Simulation summary

| Formula | Case | Method | Remark | Result |
|---|---|---|---|---|
| O_i near the SiO2/4H-SiC(11-20) interface | 0.6 Å deep in the amorphous SiO2 measured from interface #1, number of Si bonds 2 for charge +2 e and 2 for charge -2 e | TASK | one site in one model; its rebonding leaves an atom further out short of a bond; the defect moves or rebonds away from this site; its depth differs with its charge; the same calculation in HSE06 missed its lab check | effective correlation energy U_eff at charge state 0 1.81 eV |
| Si(110), with one H on each top Si atom, then modified (added HF: 4.8 per nm²) | recoil ejection of F from the surface, kick along the outward normal to the F atom, which has 1 F-Si bond to the surface and is outermost, 1.25 nm² cell at 0 K | DFT-r2SCAN | - | F–Si internuclear separation for the bond holding it to the surface before the recoil is applied 1.59 Å; atoms-in-molecules (AIM) charge on the kicked F before the impulse -0.83 e |